| Compound | System | Functional | Remark | Result |
|---|---|---|---|---|
| fluorinated wurtzite ZnO(0001), with 5.6 bridging F per nm² | Si atom (in C3H9Si; bonded to 3 C, and to F of the surface) of reacted SiMe3Cl (split into C3H9FSi (with F from the slab, with no bond to the surface) and Cl (on Zn)), adsorbed at a surface density of 0.92 × 10¹⁴ per cm² | HSE06 ΔSCF on r2SCAN+rVV10 geometries | not checked against measurements; the slab has an unscreened polarization field; other products may be lower | core-level Si 2p3/2 binding-energy shift (relative to Si bonded to 3 C and Cl in gaseous SiMe3Cl) 0.21 eV |
| hydroxylated monoclinic HfO2(001), with 7.6 bridging OH per nm² | Si atom (bonded to 4 Cl, and to O of the surface) of intact adsorbed SiCl4, coverage 0.95 per nm² | r2SCAN ΔSCF on r2SCAN+rVV10 geometries | not checked against measurements | core-level Si 2p3/2 binding-energy shift (relative to Si bonded to 4 Cl in gaseous SiCl4) -1.59 eV; initial-state part of the Si 2p3/2 shift (relative to Si bonded to 4 Cl in gaseous SiCl4) -0.31 eV; final-state (screening) part of the Si 2p3/2 shift (relative to Si bonded to 4 Cl in gaseous SiCl4) -1.28 eV |